Relaxed structures from a DFT study of interstitial K at the Frank partial of vacancy type in Si (Fd-3m)

They can include metastable forms and reference structures, such as a clean host or a free molecule. Learned potentials proposed many of the starting structures, and made any amorphous part.

The defect in the dipole's cell (KSi616, charge +1), relaxed in r2SCAN:
617
Lattice="21.269 -20.057 -2.2998 19.0102 20.057 1.6686 0 0 15.3992" pbc="T T T"
Si 34.083 -3.664 -0.618
Si 29.592 -2.875 -0.597
Si 36.299 -2.781 -0.598
Si 36.259 -0.382 -0.59
Si 34 -6.044 -0.523
Si 23.002 -13.385 -0.351
Si 23.032 -11.032 -0.358
Si 29.711 -10.615 -0.424
Si 25.261 -10.161 -0.38
Si 25.307 -7.794 -0.384
Si 20.735 -7.304 -0.36
Si 31.762 -6.926 -0.381
Si 27.507 -6.785 -0.396
Si 20.738 -4.998 -0.366
Si 27.592 -4.373 -0.417
Si 16.352 -4.173 -0.351
Si 22.941 -4.223 -0.384
Si 18.604 -1.139 -0.385
Si 18.449 -17.273 -0.328
Si 20.721 -16.522 -0.335
Si 20.746 -14.172 -0.333
Si 16.174 -13.327 -0.296
Si 16.194 -10.962 -0.292
Si 18.479 -10.346 -0.326
Si 18.496 -8.027 -0.338
Si 14.024 -6.88 -0.294
Si 14.046 -4.548 -0.332
Si 22.748 -1.946 -0.323
Si 24.847 -1.103 -0.296
Si 24.605 1.161 -0.255
Si 11.761 -9.705 -0.197
Si 11.733 -7.32 -0.164
Si 26.808 1.569 -0.227
Si 7.36 -6.048 -0.085
Si 7.399 -3.634 -0.039
Si 9.669 -2.889 -0.045
Si 0.591 0.393 0.035
Si 2.834 -0.384 0.053
Si 7.322 0.433 0.14
Si 9.554 -0.356 0.246
Si 29.813 0.761 0.97
Si 33.125 -2.825 1.344
Si 13.186 -1.375 1.272
Si 39.729 -0.382 1.314
Si 37.49 0.398 1.305
Si 30.487 3.094 1.286
Si 15.464 -1.144 1.425
Si 32.843 3.635 1.373
Si 32.902 6.068 1.412
Si 26.363 -10.941 1.541
Si 28.544 -9.999 1.511
Si 28.533 -7.654 1.528
Si 24.129 -7.136 1.538
Si 24.149 -4.798 1.533
Si 26.353 -3.837 1.491
Si 30.762 -2.749 1.497
Si 33.266 -0.467 1.481
Si 15.43 1.12 1.526
Si 28.54 7.388 1.46
Si 28.517 9.767 1.506
Si 21.864 -17.296 1.589
Si 24.12 -16.506 1.581
Si 24.131 -14.15 1.572
Si 17.329 -14.113 1.618
Si 19.605 -13.418 1.596
Si 26.357 -13.301 1.551
Si 19.628 -11.079 1.594
Si 21.881 -10.315 1.57
Si 15.116 -10.088 1.64
Si 21.9 -7.98 1.56
Si 15.114 -7.745 1.625
Si 17.403 -7.241 1.591
Si 17.43 -4.945 1.575
Si 19.65 -4.227 1.563
Si 12.974 -3.66 1.592
Si 19.616 -1.922 1.551
Si 26.163 -1.503 1.58
Si 21.758 -1.145 1.599
Si 17.534 1.946 1.591
Si 23.931 4.204 1.622
Si 26.228 4.613 1.603
Si 26.25 6.941 1.589
Si 21.78 8.044 1.64
Si 21.797 10.362 1.647
Si 24.077 10.989 1.608
Si 24.095 13.348 1.627
Si 12.842 -10.63 1.71
Si 30.567 -6.467 1.697
Si 27.614 0.461 1.654
Si 21.673 1.155 1.66
Si 23.807 1.934 1.734
Si 17.355 4.224 1.674
Si 12.773 4.411 1.741
Si 19.552 5.006 1.653
Si 19.544 7.312 1.671
Si 14.989 7.8 1.722
Si 15.022 10.159 1.733
Si 17.248 11.039 1.696
Si 17.28 13.391 1.703
Si 19.536 14.185 1.673
Si 19.574 16.535 1.681
Si 21.846 17.291 1.669
Si 8.415 -6.988 1.823
Si 10.661 -6.366 1.787
Si 10.669 -3.95 1.837
Si 12.802 6.787 1.767
Si 3.984 -3.551 1.918
Si 6.254 -2.803 1.903
Si 10.695 3.134 1.94
Si 6.234 3.65 1.945
Si 6.241 6.042 1.921
Si 8.421 7.039 1.892
Si 10.52 10.67 1.856
Si 6.204 -0.393 2.037
Si 3.969 0.403 1.99
Si 3.999 2.794 1.955
Si 10.568 0.671 2.225
Si 31.101 -0.475 2.389
Si 29.881 -4.441 2.871
Si 12.607 -0.128 3.138
Si 34.052 -6.111 3.311
Si 27.495 -4.702 3.334
Si 34.117 -3.716 3.279
Si 36.34 -2.806 3.267
Si 36.506 -0.41 3.285
Si 34.348 0.431 3.332
Si 34.059 2.832 3.287
Si 36.322 3.582 3.269
Si 29.606 4.066 3.307
Si 31.872 7.041 3.348
Si 29.714 -10.654 3.437
Si 31.917 -7.223 3.435
Si 27.368 -7.016 3.448
Si 16.459 -1.905 3.37
Si 14.217 1.577 3.443
Si 29.618 6.46 3.371
Si 18.455 -17.281 3.528
Si 20.721 -16.532 3.518
Si 20.736 -14.186 3.52
Si 22.987 -13.414 3.502
Si 22.998 -11.072 3.496
Si 18.49 -10.335 3.525
Si 25.219 -10.241 3.473
Si 18.506 -8.017 3.513
Si 25.193 -7.905 3.477
Si 20.747 -7.293 3.491
Si 20.749 -4.985 3.484
Si 14.045 -4.549 3.518
Si 16.351 -4.173 3.5
Si 22.955 -4.207 3.463
Si 22.817 -1.923 3.501
Si 18.6 -1.139 3.464
Si 24.941 -1.097 3.533
Si 18.529 1.16 3.522
Si 27.314 3.729 3.528
Si 25.164 7.795 3.523
Si 25.167 10.135 3.524
Si 27.441 10.686 3.452
Si 16.201 -13.31 3.552
Si 16.208 -10.949 3.558
Si 14.024 -6.881 3.556
Si 24.897 1.166 3.635
Si 20.666 1.938 3.573
Si 13.97 3.862 3.642
Si 20.644 4.245 3.572
Si 16.157 4.816 3.609
Si 22.859 4.971 3.553
Si 16.155 7.142 3.637
Si 22.879 7.269 3.56
Si 18.379 7.994 3.602
Si 18.4 10.326 3.613
Si 20.652 11.101 3.578
Si 20.682 13.439 3.591
Si 16.138 14.132 3.633
Si 22.958 14.145 3.56
Si 16.177 16.495 3.621
Si 18.431 17.298 3.61
Si 11.762 -9.706 3.653
Si 11.733 -7.32 3.687
K 28.617 -1.792 3.708
Si 11.665 7.474 3.701
Si 11.705 9.861 3.712
Si 13.881 10.872 3.666
Si 13.912 13.247 3.666
Si 7.358 -6.047 3.765
Si 7.397 -3.633 3.811
Si 9.668 -2.888 3.804
Si 27.187 1.422 3.754
Si 9.56 6.304 3.815
Si 2.834 -0.383 3.904
Si 0.589 0.387 3.889
Si 7.368 2.865 3.873
Si 9.549 3.877 3.86
Si 7.317 0.432 3.988
Si 9.551 -0.355 4.093
Si 31.026 0.377 4.783
Si 30.822 -4.137 5.088
Si 13.181 -1.374 5.119
Si 30.677 2.932 5.128
Si 32.95 -2.926 5.158
Si 33.171 -0.463 5.16
Si 39.784 -0.387 5.209
Si 37.57 0.394 5.217
Si 32.929 3.68 5.216
Si 26.384 -3.894 5.318
Si 15.458 -1.141 5.271
Si 32.937 6.097 5.256
Si 28.546 7.386 5.319
Si 21.871 -17.292 5.445
Si 24.126 -16.499 5.436
Si 24.14 -14.14 5.426
Si 26.37 -13.284 5.406
Si 19.623 -11.085 5.449
Si 26.388 -10.915 5.395
Si 21.875 -10.323 5.426
Si 28.576 -9.941 5.369
Si 21.884 -7.989 5.423
Si 28.609 -7.565 5.361
Si 17.404 -7.241 5.441
Si 24.106 -7.153 5.406
Si 30.784 -6.512 5.357
Si 17.432 -4.943 5.425
Si 24.163 -4.82 5.362
Si 19.654 -4.226 5.411
Si 12.973 -3.66 5.441
Si 19.638 -1.921 5.383
Si 21.787 -1.148 5.423
Si 15.418 1.124 5.374
Si 17.523 1.948 5.438
Si 26.259 6.928 5.435
Si 28.519 9.766 5.361
Si 17.326 -14.121 5.472
Si 19.601 -13.424 5.45
Si 15.114 -10.091 5.49
Si 15.113 -7.747 5.475
Si 26.07 -1.577 5.516
Si 21.723 1.153 5.479
Si 23.872 1.918 5.543
Si 17.35 4.227 5.522
Si 23.941 4.194 5.471
Si 26.238 4.596 5.454
Si 19.548 5.009 5.5
Si 19.539 7.315 5.52
Si 21.775 8.047 5.488
Si 21.794 10.365 5.496
Si 17.248 11.038 5.546
Si 24.074 10.993 5.457
Si 24.093 13.351 5.476
Si 19.537 14.186 5.523
Si 19.576 16.535 5.533
Si 21.847 17.292 5.519
Si 12.839 -10.637 5.559
Si 10.66 -6.365 5.636
Si 12.77 4.412 5.592
Si 12.799 6.788 5.619
Si 14.987 7.798 5.572
Si 15.022 10.156 5.585
Si 17.282 13.39 5.553
Si 8.413 -6.985 5.673
Si 10.669 -3.95 5.687
Si 10.598 10.475 5.683
Si 3.983 -3.549 5.769
Si 6.254 -2.802 5.754
Si 27.696 0.188 5.802
Si 3.967 0.4 5.846
Si 3.997 2.79 5.808
Si 10.692 3.133 5.792
Si 6.233 3.641 5.799
Si 6.238 6.029 5.777
Si 8.421 7.012 5.752
Si 6.204 -0.392 5.889
Si 10.563 0.67 6.075
Si 29.795 -0.658 6.592
Si 29.63 -3.195 6.953
Si 12.601 -0.132 6.987
Si 34.067 -3.682 7.109
Si 36.304 -2.802 7.102
Si 36.402 -0.407 7.107
Si 34.192 0.403 7.1
Si 34.056 2.822 7.134
Si 36.32 3.572 7.125
Si 29.64 3.974 7.115
Si 34.051 -6.08 7.16
Si 27.538 -4.441 7.248
Si 16.465 -1.902 7.209
Si 29.63 6.404 7.198
Si 31.873 7.032 7.193
Si 23.027 -11.04 7.345
Si 29.718 -10.635 7.293
Si 25.255 -10.175 7.32
Si 25.289 -7.815 7.315
Si 20.732 -7.301 7.349
Si 31.903 -7.148 7.28
Si 27.483 -6.822 7.28
Si 20.753 -4.995 7.329
Si 16.354 -4.171 7.349
Si 22.963 -4.222 7.305
Si 18.609 -1.139 7.296
Si 14.205 1.578 7.291
Si 27.44 10.688 7.301
Si 18.451 -17.277 7.38
Si 20.721 -16.525 7.371
Si 20.745 -14.175 7.372
Si 23 -13.391 7.352
Si 16.188 -13.319 7.402
Si 16.2 -10.957 7.408
Si 18.482 -10.342 7.377
Si 18.495 -8.024 7.367
Si 14.024 -6.88 7.405
Si 14.046 -4.548 7.367
Si 22.756 -1.944 7.365
Si 24.861 -1.121 7.434
Si 18.544 1.161 7.35
Si 20.686 1.937 7.389
Si 27.328 3.706 7.364
Si 20.642 4.244 7.415
Si 22.856 4.97 7.394
Si 22.879 7.269 7.402
Si 25.164 7.793 7.362
Si 25.166 10.135 7.369
Si 20.649 11.104 7.428
Si 20.681 13.441 7.442
Si 22.957 14.148 7.41
Si 11.761 -9.706 7.5
Si 11.733 -7.32 7.535
Si 24.838 1.15 7.5
Si 13.966 3.864 7.494
Si 16.152 4.818 7.459
Si 16.151 7.144 7.489
Si 18.374 7.997 7.451
Si 18.397 10.328 7.465
Si 13.89 10.854 7.53
Si 13.925 13.228 7.534
Si 16.148 14.119 7.493
Si 16.193 16.482 7.49
Si 18.444 17.294 7.473
Si 7.356 -6.043 7.613
Si 11.677 7.442 7.581
Si 11.727 9.815 7.607
Si 7.397 -3.63 7.661
Si 9.668 -2.887 7.655
Si 27.113 1.417 7.668
Si 7.368 2.861 7.729
Si 9.551 3.869 7.718
Si 9.563 6.292 7.679
Si 2.854 -0.386 7.774
Si 0.621 0.39 7.769
Si 7.316 0.429 7.844
Si 9.552 -0.355 7.948
Si 30.779 0.366 8.665
Si 33 -0.431 8.939
Si 30.751 -3.884 8.972
Si 32.932 -2.87 9.016
Si 13.19 -1.375 8.967
Si 39.736 -0.384 9.047
Si 37.499 0.395 9.042
Si 30.63 2.914 9.004
Si 30.723 -6.322 9.135
Si 15.469 -1.139 9.116
Si 32.897 3.662 9.06
Si 32.922 6.082 9.104
Si 28.549 7.368 9.147
Si 26.398 -10.887 9.242
Si 28.578 -9.89 9.211
Si 28.618 -7.498 9.203
Si 24.131 -7.14 9.244
Si 24.146 -4.811 9.231
Si 26.339 -3.858 9.197
Si 19.602 -1.926 9.237
Si 15.418 1.126 9.212
Si 28.521 9.755 9.199
Si 21.865 -17.289 9.296
Si 24.124 -16.493 9.286
Si 17.32 -14.12 9.321
Si 24.143 -14.13 9.276
Si 19.598 -13.422 9.299
Si 26.372 -13.264 9.254
Si 19.626 -11.084 9.297
Si 21.88 -10.318 9.273
Si 15.11 -10.092 9.339
Si 21.902 -7.985 9.266
Si 15.109 -7.749 9.326
Si 17.398 -7.244 9.293
Si 17.435 -4.947 9.272
Si 19.658 -4.231 9.259
Si 12.974 -3.66 9.291
Si 21.74 -1.154 9.281
Si 21.675 1.147 9.324
Si 17.521 1.949 9.265
Si 23.936 4.196 9.31
Si 26.238 4.601 9.281
Si 19.543 5.01 9.343
Si 26.256 6.931 9.273
Si 21.771 8.049 9.33
Si 21.792 10.367 9.343
Si 24.07 10.997 9.3
Si 24.091 13.354 9.324
Si 12.835 -10.636 9.407
Si 26.077 -1.57 9.355
Si 23.81 1.924 9.389
Si 17.347 4.226 9.369
Si 19.536 7.316 9.366
Si 14.991 7.793 9.432
Si 15.028 10.151 9.45
Si 17.252 11.034 9.404
Si 17.287 13.385 9.415
Si 19.54 14.182 9.38
Si 19.581 16.531 9.394
Si 21.851 17.289 9.377
Si 8.414 -6.984 9.516
Si 10.661 -6.366 9.485
Si 10.67 -3.95 9.537
Si 12.775 4.401 9.457
Si 12.808 6.773 9.494
Si 10.584 10.525 9.538
Si 3.986 -3.552 9.624
Si 6.256 -2.803 9.608
Si 27.677 0.152 9.633
Si 10.695 3.13 9.649
Si 6.241 6.036 9.631
Si 8.421 7.025 9.606
Si 3.975 0.402 9.711
Si 3.999 2.793 9.663
Si 6.234 3.646 9.653
Si 6.208 -0.394 9.75
Si 10.574 0.668 9.93
Si 29.722 -0.627 10.542
Si 12.617 -0.13 10.838
Si 29.607 -3.102 10.906
Si 36.32 -0.39 10.937
Si 34.08 0.414 10.913
Si 34.032 -6.039 11.008
Si 34.051 -3.643 10.962
Si 36.288 -2.785 10.953
Si 34.031 2.831 10.981
Si 36.304 3.572 10.973
Si 29.609 4.004 10.963
Si 29.616 6.421 11.046
Si 31.864 7.034 11.039
Si 29.715 -10.596 11.134
Si 31.846 -7.015 11.089
Si 27.487 -6.785 11.133
Si 27.536 -4.4 11.108
Si 16.457 -1.906 11.064
Si 14.228 1.576 11.149
Si 27.438 10.691 11.138
Si 18.432 -17.273 11.231
Si 20.711 -16.524 11.22
Si 20.741 -14.174 11.221
Si 22.998 -13.386 11.201
Si 23.031 -11.033 11.194
Si 18.484 -10.34 11.225
Si 25.26 -10.16 11.169
Si 18.503 -8.022 11.214
Si 25.298 -7.799 11.164
Si 20.744 -7.301 11.194
Si 20.75 -4.995 11.186
Si 14.046 -4.551 11.216
Si 16.352 -4.175 11.195
Si 22.955 -4.219 11.172
Si 22.733 -1.944 11.211
Si 18.597 -1.141 11.158
Si 24.83 -1.113 11.25
Si 18.503 1.158 11.193
Si 20.631 1.939 11.222
Si 27.3 3.73 11.203
Si 22.845 4.977 11.231
Si 22.872 7.274 11.245
Si 25.155 7.808 11.195
Si 25.163 10.144 11.21
Si 16.187 -13.314 11.252
Si 16.202 -10.953 11.257
Si 14.021 -6.882 11.255
Si 24.776 1.155 11.33
Si 20.633 4.246 11.258
Si 16.159 4.812 11.313
Si 16.157 7.139 11.346
Si 18.38 7.992 11.306
Si 18.399 10.325 11.322
Si 20.651 11.099 11.282
Si 20.68 13.437 11.299
Si 16.141 14.13 11.345
Si 22.957 14.144 11.265
Si 16.166 16.493 11.333
Si 18.425 17.297 11.318
Si 11.758 -9.708 11.35
Si 11.731 -7.322 11.385
Si 27.038 1.448 11.444
Si 13.973 3.859 11.356
Si 11.671 7.471 11.434
Si 13.883 10.875 11.381
Si 13.916 13.254 11.387
Si 7.36 -6.049 11.463
Si 7.401 -3.635 11.512
Si 9.671 -2.889 11.506
Si 9.564 6.306 11.53
Si 11.712 9.855 11.46
Si 2.827 -0.384 11.621
Si 0.579 0.391 11.613
Si 7.372 2.866 11.58
Si 9.552 3.878 11.569
Si 7.327 0.432 11.695
Si 9.559 -0.356 11.8
Si 30.723 0.458 12.527
Si 13.188 -1.375 12.82
Si 32.932 -0.395 12.813
Si 30.732 -3.793 12.911
Si 32.923 -2.834 12.882
Si 39.688 -0.379 12.893
Si 37.427 0.398 12.889
Si 30.609 2.973 12.852
Si 32.884 3.686 12.908
Si 30.694 -6.245 13.019
Si 15.467 -1.147 12.973
Si 32.919 6.098 12.953
Si 28.529 7.402 12.982
Si 28.513 9.776 13.043
Si 21.868 -17.287 13.138
Si 24.126 -16.49 13.131
Si 24.145 -14.127 13.122
Si 19.596 -13.421 13.148
Si 26.373 -13.258 13.101
Si 19.626 -11.082 13.145
Si 26.4 -10.88 13.09
Si 21.881 -10.315 13.121
Si 28.578 -9.874 13.061
Si 21.907 -7.981 13.116
Si 28.616 -7.475 13.057
Si 17.399 -7.244 13.139
Si 24.138 -7.133 13.096
Si 17.427 -4.948 13.122
Si 24.163 -4.803 13.092
Si 19.647 -4.231 13.11
Si 26.363 -3.836 13.071
Si 12.976 -3.661 13.141
Si 19.609 -1.927 13.094
Si 21.748 -1.15 13.142
Si 15.435 1.117 13.076
Si 17.538 1.944 13.137
Si 26.2 4.644 13.102
Si 26.237 6.963 13.109
Si 17.316 -14.118 13.172
Si 15.11 -10.092 13.189
Si 15.11 -7.749 13.174
Si 26.036 -1.547 13.173
Si 21.606 1.149 13.154
Si 23.718 1.942 13.191
Si 17.356 4.221 13.223
Si 23.909 4.21 13.154
Si 19.552 5.005 13.198
Si 19.544 7.311 13.22
Si 21.779 8.044 13.185
Si 21.798 10.361 13.195
Si 24.077 10.989 13.154
Si 24.096 13.348 13.176
Si 19.531 14.185 13.232
Si 19.572 16.535 13.237
Si 21.844 17.291 13.224
Si 12.836 -10.637 13.26
Si 10.661 -6.367 13.336
Si 12.772 4.417 13.31
Si 12.798 6.798 13.348
Si 14.988 7.802 13.281
Si 15.018 10.161 13.299
Si 17.245 11.04 13.255
Si 17.272 13.392 13.27
Si 8.414 -6.987 13.371
Si 10.671 -3.951 13.387
Si 27.545 0.247 13.411
Si 10.554 10.621 13.371
Si 3.985 -3.553 13.469
Si 6.255 -2.804 13.454
Si 3.975 0.405 13.546
Si 4.002 2.798 13.508
Si 10.698 3.133 13.497
Si 6.236 3.656 13.499
Si 6.244 6.051 13.476
Si 8.421 7.052 13.45
Si 6.208 -0.394 13.59
Si 10.574 0.67 13.779
Si 29.564 -0.465 14.326
Si 12.613 -0.131 14.689
Si 33.993 0.452 14.805
Si 34.008 2.855 14.835
Si 36.294 3.577 14.828
Si 29.558 4.09 14.779
Si 16.462 -1.905 14.92
Si 29.593 6.474 14.88
Si 31.858 7.032 14.895
Si 14.226 1.571 14.995
Si 27.252 3.809 15.022
Si 27.44 10.687 14.997
Si 18.537 1.16 15.068
Si 20.675 1.937 15.114
Si 20.641 4.243 15.119
Si 22.853 4.973 15.097
Si 22.879 7.27 15.105
Si 25.163 7.795 15.064
Si 25.167 10.135 15.07
Si 20.655 11.099 15.129
Si 20.684 13.436 15.143
Si 22.96 14.143 15.111
Si 13.978 3.854 15.196
Si 16.162 4.813 15.161
Si 16.16 7.139 15.189
Si 18.383 7.992 15.153
Si 18.403 10.324 15.166
Si 13.867 10.887 15.228
Si 13.877 13.261 15.238
Si 16.115 14.139 15.199
Si 16.166 16.504 15.175
Si 18.422 17.3 15.163
Si 11.65 7.518 15.281
Si 11.67 9.928 15.309
Si 7.371 2.867 15.424
Si 9.551 3.883 15.411
Si 9.562 6.313 15.369
